Task: estimate the ωB97M-V//ωB97X-D3(BJ) result for gaseous SiH3(CH2SiMe3) (name: (trimethylsilylmethyl)silane).
Answer: C 2p character of the vertically ionized orbital 63 %, Si 3p character of the vertically ionized orbital 21 %, H 1s character of the vertically ionized orbital 12 % and rms radius of the hole orbital for vertical ionization 2.2 angstrom

Task: estimate the DD-RSH-CAM result for a hafnium-on-germanium substitution in rutile germanium(IV) oxide [P42/mnm].
Answer: distance between Hf and its nearest neighbor O in the +2 charge state 1.92 angstrom, magnitude of the Hf displacement from its lattice site for defect charge +2 0.50 angstrom, distance between Hf and its nearest neighbor O in the 0 charge state 2.03 angstrom and magnitude of the Hf displacement from its lattice site for defect charge 0 0.00 angstrom

Task: estimate the r2SCAN ΔSCF on r2SCAN+rVV10 geometries result for a surface Ru atom (bonded to H, 6 Al and 4 Ru, and to C of the adsorbate; 0.1 Å above the adsorbate-free surface's top heavy atom) beside intact adsorbed HCHO on RuAl(110) (clean surface) (surface coverage 1.00 nm⁻²) (remark: its lab check passed, but had no case like this).
Answer: Ru 3d5/2 relative binding energy (substrate line set to zero) 0.21 eV, initial-state Ru 3d5/2 chemical shift referenced to the substrate signal 0.26 eV and Ru 3d5/2 XPS shift due to final-state effects, measured from the substrate's own peak -0.05 eV

Task: estimate the r2SCAN result for the carbon-platinum pair (C_Si–Pt_Si) in diamond cubic elemental silicon [Fd-3m] (charge 0, C3v symmetry, local vibrational mode: the highest of 2, 2-fold degenerate).
Answer: harmonic vibrational wavenumber 629 cm^-1, harmonic mode frequency ω (64-site supercell, Brillouin zone sampled at one point) 669 cm^-1 and vibrational frequency in the harmonic approximation with the defect's C labelled as ¹³C rather than ¹²C 611 cm^-1

Q: What does r2SCAN on HSE06 geometries give for Si on Ga's site next to a vacancy of Ga in wurtzite GaN [P63mc] (charge 0, spin 1, about C1 symmetry, nucleus: Ga with 4 N at 1.91 to 1.99 Å, 5.15 Å from the atom with the most spin) (remark: the ground state is unsure; the isotropic part lacks core polarization; in a test radical the isotropic part was over 25% off the all-electron value)?
A: The isotropic hyperfine parameter a(⁶⁹Ga) is -54.8 MHz and the b(⁶⁹Ga) (axial hf term, A∥ = a + 2b) is 0.52 MHz.

Task: estimate the r2SCAN on r2SCAN+rVV10 geometries result for a surface O atom (bonded to H and 2 Zr; 0.1 Å above the adsorbate-free surface's top heavy atom) beside reacted HBr (split into Br (on Zr) and H (on O)) on clean monoclinic ZrO2(-111) surface (surface coverage 0.75 nm⁻²) (remark: other products may be lower).
Answer: Bader effective charge of oxygen in the ground state -1.32 e and Bader charge on O in the core-hole state, including the charge of the hole -0.84 e

Task: estimate the r2SCAN+rVV10 result for polar orthorhombic (Pca21) Hf0.5Zr0.5O2 ((001) film, +1% epitaxial strain, one Hf16Zr16O64 SQS supercell) (remark: not checked against measurements).
Answer: a lattice parameter 5.303 angstrom, b 5.090 angstrom and lattice constant c 5.033 angstrom

Task: estimate the RPBE//rev-vdW-DF2 result for NH2 on Ru(0001) at an initial Cp coverage of 1.3 nm⁻² (slab area 1.59 × 10⁻¹⁴ cm² per cell) (remark: the same calculation in rev-vdW-DF2 missed its lab check on clean surfaces).
Answer: formation energy w.r.t. NH3(g) + H2(g) -0.10 eV

Q: What does LDA give for Hf0.5Zr0.5O2:Ce (12.5 cat%) in the monoclinic P21/c phase (in-plane lattice fixed to the polar phase's (001) plane at -2% biaxial strain, most stable orientation of this phase, one Hf14Zr14Ce4O64 special quasirandom structure) (remark: not checked against measurements; the monoclinic phase is strongly distorted)?
A: The average low-frequency dielectric constant at constant strain is 20.5, the static permittivity normal to the film at fixed strain, with its long axis along the film's normal and its twofold axis in the film's plane is 18.8, the average high-frequency dielectric constant ε∞ is 5.45, the smallest principal value of εr^S (static) is 18.7, the intermediate principal component of the static permittivity tensor (clamped) is 19.2 and the largest eigenvalue of the static dielectric tensor at fixed strain is 23.6.

Task: estimate the r2SCAN+rVV10 result for polar orthorhombic (Pca21) Hf0.5Zr0.5O2 with Y on 12.5% of the cation sites and compensating vacancies on 3.12% of the O sites ((001) film at -2% biaxial strain, one quasi-random Hf14Zr14Y4O62 cell, single domain, axis 1 the long one and 3 along the polarization as counted from fluorite) (remark: not checked against measurements).
Answer: piezoelectric modulus e33 -0.25 C m⁻², piezoelectric modulus e31 0.55 C m⁻², piezoelectric modulus e32 -1.46 C m⁻², piezoelectric modulus e15 0.40 C m⁻² and piezoelectric modulus e24 0.90 C m⁻²

Q: What does r2SCAN+rVV10 give for a full inhibitor layer of butanethiol (bound by BuSH → C4H9S* + ½ H2) on pristine Mo(110) (A = 1.54 nm², θ = 5.9 molecules nm⁻²)?
A: The maximum pinhole diameter after loss of the most weakly bound molecule is 0.5 angstrom, the van der Waals surface coverage is 1, the largest pinhole diameter is 0.0 angstrom and the mean height of the topmost atoms of the molecules above the surface is 7.8 angstrom.

Q: What does r2SCAN give for a carbon-on-yttrium substitution in rhombohedral yttrium oxide fluoride [R-3m] (remark: the spin is unsure)?
A: The unpaired-electron count n_unp at a net charge of +1 is 0.0, the unpaired-electron count n_unp at a net charge of -1 is 0.0, the unpaired-electron count n_unp at a net charge of -2 is 1, the unpaired-electron count n_unp at a net charge of -3 is 2, the on-site magnetic moment of C in the -2 charge state, integrated over the PAW sphere is 0.37 μ_B and the on-site magnetic moment of C in the -3 charge state, integrated over the PAW sphere is 0.52 μ_B.

Q: What does HSE06//r2SCAN+rVV10 give for the reaction 1/2 O2(g) → O(surface) on germanium (100) surface, initially bare with p(2×2) buckled dimers, with 12.5 × 10¹⁴ O atoms/cm² adsorbed (periodic surface cell, 1.28 nm² in area) (remark: r2SCAN+rVV10 missed its lab check on metals; a rebuilt layer, which a real surface needn't reach)?
A: The mean ΔE_rxn from zero up to this coverage is -2.63 eV and the mean ΔE_rxn from 9.4 nm⁻² up to this coverage is -2.61 eV.

Q: What does HSE06-D3(BJ)//r2SCAN+rVV10 give for the reaction N-H* + HfCp(NMe2)3 → N-Hf(C5H5)(NMe2)2* + HNMe2 (HfCp(NMe2)3 = (cyclopentadienyl)tris(dimethylamido)hafnium) at a full inhibitor layer of acetic acid (bound by AcOH + NH2* → C2H3O2* + NH3; 4.3 per nm²), less one molecule per cell, on a-Si3N4 slab terminated by NH2 (4.3 nm⁻²) and NH (4.3 nm⁻²) (1.16 nm² of surface per supercell) (remark: not checked against measurements; its edge-sharing tetrahedra may be unusually reactive; one patch of a glass that a learned potential made; the slab has a lower form)?
A: The apparent barrier (transition state vs. separated reactants) is 0.58 eV, the ETS − EIS, with the adsorbed state as initial state (IS) is 1.50 eV, the ΔETS = ETS(with inhibitor) − ETS(without inhibitor), best site on each surface is 1.18 eV, the final-state energy with products adsorbed, relative to reactants at infinite separation is -0.05 eV and the overall reaction energy, separated reactants to separated products is -0.97 eV.

Q: What does r2SCAN-D4//ωB97X-D3(BJ) give for Cl⁻ production by DEA to gas-phase LaCl3 with LaCl2 as the neutral fragment (remark: not checked against measurements)?
A: The Eth (thermochemical, 0 K) is 1.69 eV.

Q: What does r2SCAN+rVV10 give for a free-standing (110) film of 4 cation layers cut from anatase (I41/amd) TiO2 (bare) (remark: not checked against measurements)?
A: The average bond length of 2-fold coordinated surface O is 1.84 angstrom, the Bader partial charge averaged over surface oxygen atoms bridging 2 cations is -1.08 e, the average bond length of 3-fold coordinated surface O is 1.96 angstrom and the Bader partial charge averaged over surface oxygen atoms bridging 3 cations is -1.16 e.

Q: What does optB88-vdW//rev-vdW-DF2 give for the reaction 5 TaF5(g) + 7/2 H2(g) + 6 NH3(g) → Ta5N6(s) + 25 HF(g) (remark: this method missed its lab check, putting depositions too far uphill)?
A: The ΔE_elec of reaction is 19.00 eV, the ΔG_rxn (200 °C, each gas at 1 bar) is 12.78 eV, the ΔG_rxn (300 °C, each gas at 1 bar) is 11.54 eV and the ΔG_rxn (400 °C, each gas at 1 bar) is 10.28 eV.

Q: What does B2GP-PLYP-D3(BJ)//ωB97X-D3(BJ) give for the gas-phase ion-pair formation e⁻ + YCl3(CO) → YCl2(CO)⁺ + Cl⁻ + e⁻ (remark: not checked against measurements)?
A: The Eth (thermochemical, 0 K) is 8.10 eV.

Q: What does harmonic transition-state theory on optB88-vdW//rev-vdW-DF2 give for the elementary step SiFI3* + * → SiFI2* + I* on tetragonal WSi2(112) with Si termination (remark: the same calculation in rev-vdW-DF2 missed its lab check on barriers; the saddle is mainly another motion than the bond's breaking)?
A: The log10 kf(200 °C) in s⁻¹ is 10.0, the log10 kf(300 °C) in s⁻¹ is 10.4, the log10 kf(400 °C) in s⁻¹ is 10.7 and the log10 of the reactive sticking coefficient at 300 °C is -0.2.

Task: estimate the HSE06-D3//r2SCAN+rVV10 result for TiCl4 on (111)-oriented diamond with a single hydrogen atom bonded to every surface carbon (coverage 1.14 × 10¹⁴ cm⁻², molecular state) (remark: not checked against measurements; the gap nearly closes, so it's sensitive to the cell and method).
Answer: E_ads (negative for stable adsorption) -0.47 eV

Task: estimate the CCSD(T)//ωB97X-D3(BJ) result for the gas-phase dissociation ZnH(OtBu) → ZnH + OtBu (remark: not checked against measurements).
Answer: bond dissociation energy at 0 K 4.11 eV

Task: estimate the rev-vdW-DF2//r2SCAN+rVV10 result for the reaction Hf(NMe2)4 → HfC8H24N4(H)* (in which the surface's O-H bond parts, with what it took from the surface in brackets; Hf(NMe2)4 = tetrakis(dimethylamido)hafnium) on amorphous Si2N2O with 1.7 NH2, 3.4 OH and 3.4 NH per nm² (1.18 nm² cell) (remark: r2SCAN+rVV10 missed its lab check on barriers; from a constrained structure, not a true saddle; its edge-sharing tetrahedra may be unusually reactive; one patch of a glass that a learned potential made; the slab has a lower form).
Answer: apparent barrier (transition state vs. separated reactants) -1.18 eV

Q: What does r2SCAN on r2SCAN+rVV10 geometries give for the reaction Si-O + HF → Si-F + H-O of one molecule with one Si-O bond in amorphous carbon-doped silicon oxide (SiCOH) with a methyl/Si molar ratio of two thirds (represented by Si27C18O45H54) (for one 1.63 Å Si–O bond selected for low transition-state energy, attacked Si coordinated by 3 O and 1 C, leaving O by 2 Si, Si–O–Si angle 134°) (remark: the same calculation in r2SCAN+rVV10 missed its lab check on reaction energies; the glass is a bond-switching model)?
A: The net reaction energy E_rxn (reference: molecule in vacuum and empty glass matrix, negative values favorable) is -0.26 eV.

Task: estimate the r2SCAN on r2SCAN+rVV10 geometries result for the reaction Si-C + NH3 → Si-NH2 + H-C of one molecule with one Si-C bond in amorphous SiOCN with 11% H (modelled as Si40O40N18C10H14) (at one 1.86 Å bond picked as typical, with the attacked Si bonded to 2 O, 1 N and 1 C, and the leaving C to 2 H and 2 Si at angles of 109°, 110° and 112° to the bond) (remark: not checked against measurements; the glass is a bond-switching model).
Answer: E(pre-reaction complex) − E(empty glass) − E(free molecule) -0.34 eV

Q: What does a collision-limit estimate on PBE0-D3(BJ) give for the gas-phase reaction Ti(NMe2)3(Me-amd) → Ti(NMe2)3 + Me-amd (Me-amd: N,N'-dimethylacetamidinato) (remark: not checked against measurements)?
A: The log10 k∞ (s⁻¹), upper bound, 200 °C is -19.6, the log10 k∞ (s⁻¹), upper bound, 300 °C is -12.7 and the log10 k∞ (s⁻¹), upper bound, 400 °C is -7.8.

Q: What does r2SCAN+rVV10 give for a (11-20) slab in vacuum with 10 cation layers cleaved from bulk wurtzite ZnO (space group P6_3mc) (with 1 × (3 O → 2 N) substitution on each surface per 29 Å² cell) (remark: not checked against measurements)?
A: The effective coordination number (ECN) in cation layer 1 from the surface, top and bottom averaged is 2.0, the effective coordination number (ECN) in cation layer 2 from the surface, top and bottom averaged is 3.0, the effective coordination number (ECN) in cation layer 3 from the surface, top and bottom averaged is 4.0, the effective coordination number (ECN) in cation layer 4 from the surface, top and bottom averaged is 4.0 and the effective coordination number (ECN) in cation layer 5 from the surface, top and bottom averaged is 4.0.

Task: estimate the r2SCAN+rVV10 result for polar orthorhombic (Pca21) HfO2 with Nd on 6.25% of the cation sites and compensating vacancies on 1.56% of the O sites ((001) film at +2% biaxial strain, one quasi-random Hf30Nd2O63 cell).
Answer: mean net Bader charge of Nd 2.21 e, mean net Bader charge of Hf 2.73 e and mean net Bader charge of O -1.37 e

Task: estimate the PBE0-D3(BJ)/SMD//B3LYP-D4 result for the aqueous oxidation of the Ge-Ge bond of Ge(OH)3-GeH3 (a cluster model of germanium) by H2O2 (3 further explicit waters, etchant at 1 mol/L, multistep oxidation) (remark: this method missed its lab check; in ωB97M-V/SMD it lies below a neighboring minimum, so is no barrier from that side).
Answer: Gibbs free energy of the first transition state (Ge-O bond formation and 2 H transfers) relative to the separated reactants at 25 °C 72.0 kJ/mol

Q: What does PBE0-D3(BJ)//ωB97X-D3(BJ) give for the gas-phase dissociative electron attachment e⁻ + GaCpMe2 → GaCpMe + CH3⁻ (remark: not checked against measurements)?
A: The Eth (thermochemical, 0 K) is 3.11 eV.

Task: estimate the r2SCAN+rVV10 result for O-covered TiN(100) at a coverage of 16.8 O atoms/nm², starting from the clean surface (periodic surface cell, 0.71 nm² in area) (remark: a rebuilt layer, which a real surface needn't reach; from a provisional projection; the slab may be too thin).
Answer: average ICOHP of the O-Ti bonds for added O coordinated to 2 Ti -5.87 eV and mean ICOBI per O–Ti bond, added O with 2 Ti neighbors 0.93

Q: What does HSE06 ΔSCF on r2SCAN+rVV10 geometries give for a Cl atom (bonded to Sn; Cl-Sn 2.39 Å; one of 2 alike) of intact adsorbed SnCl4 on amorphous Al2O3 bearing 7.2 OH groups per square nanometer (surface coverage 0.90 nm⁻²) (remark: its lab check passed, but had no case like this; one small patch, and a learned potential made the glass; the surface is metastable, as it has a lower form)?
A: The Cl 2p3/2 binding energy (referenced to the vacuum level of the adsorbate-free surface, calibrated to one measured line) is 203.88 eV.

Q: What does harmonic transition-state theory on RPBE//rev-vdW-DF2 give for the reaction Ir(CH2CHCHCH2)(Cp)* → Ir(cyclo[CCHCHCHCH])(CH2CHCHCH2)* + H* on Ir(111)?
A: The log10 of the reverse rate constant in s⁻¹ at 300 °C, per site at unit coverages is -6.2 and the log10 of the reactive sticking coefficient at 300 °C is -12.1.